[GGA-PBEsol] SrCaZr2N4 (Imma) (remark: doubtful: the cell and its end members may not have kept one structure): ΔE_mix vs. Imma CaZrN2 and Imma SrZrN2 = 59.13 meV per atom
[GGA-PBEsol] tetragonal CaNiCN (P4/nmm, #129): average DOS within approximately ±0.4 eV of the Fermi level = 0.304 states/eV per atom
[HISS] orthorhombic Lu5Ga3O (lutetium gallium oxide) (Fmmm, #69), neutral missing Ga atom (v_{Ga}) (9-fold site), supercell of 36 atoms: average DOS within approximately ±0.4 eV of the Fermi level = 0.351 states/eV per atom
[HSE06+D3] trigonal Ca2CdI6 (calcium cadmium iodide) (P-31m, #162), 2D sheet, 4L: cleavage energy Ecl = 0.13 J m⁻²
[LDA] monoclinic Ag4Sn2Se5 (silver tin selenide) (C2/m, #12), Bi atom occupying a Sn lattice site (Bi_{Sn}), on 1 of 6 sublattice sites (remark: doubtful: it includes the strain energy of another functional's geometry): substitution energy = 0.23 eV
[PET-MAD-S 1.6 (machine-learned potential)] triclinic Ba4SrPbCa2Se6S2 (P1, #1): transverse acoustic velocity vT in polycrystalline form = 2.396 km s⁻¹, Debye temperature ΘD from the average sound velocity = 251.1 K
[PET-OMat-S (machine-learned potential)] Zn2Mg2S3Se (Pmm2): E_form = -1.07 eV/atom
[OFR2] Ag6InSb (Pmm2), neutral Ag-on-In antisite, 32-atom cell: average DOS within approximately ±0.4 eV of the Fermi level = 0.284 states/eV per atom
[GGA-PBEsol] orthorhombic Zr2TiMoZn2 intermetallic (Cmmm, #65): bulk elastic modulus = 131 GPa
[r2SCAN+rVV10] YGe (I41/amd), (001) surface, 5.3 Å film: WF = 2.77 eV
[r²SCAN] MgCrO3 (R-3), (0001) surface, 9.1 Å film: WF = 6.69 eV
[GGA-PBEsol] hexagonal Mg2Co3Ga intermetallic (P6_3/mmc, #194): E_form = -0.13 eV/atom
[r2SCAN+D3(BJ)-ATM] monoclinic WMo2S6 (tungsten molybdenum sulfide) (Cm, #8), neutral missing S atom (v_{S}) (site 2 of 4), relative to the pure elements, supercell of 36 atoms (remark: doubtful: it includes the strain energy of another functional's geometry): ΔEf = 3.21 eV
[PBEsol+DMFT] Ba2VO4 (I4/mmm), (001) surface, 13.3 Å film: maximum dynamically screened moment of a d shell in the paramagnetic state = 0.978 μB, largest instantaneous d-shell magnetic moment = 1.556 μB
[GGA-PBEsol] monoclinic In2Al4P5Sb (Cm, #8), neutral H interstitial (H_{i}), relative to the pure elements, supercell of 36 atoms: ΔEf = 1.54 eV
[HSEsol] Ca2RhN2 (I4/mmm), (001) surface, 12.2 Å film: WF = 2.54 eV